Computed values

Al at the Σ19 (116)[1-10] symmetric tilt grain boundary in bcc Mo, substituted for Mo where the boundary is most open, one solute atom per 0.61 nm² of grain boundary
functional: r²SCAN
remark: this method missed its lab check
solute binding energy relative to a substitutional site in bulk Mo, negative if bound: -0.06 eV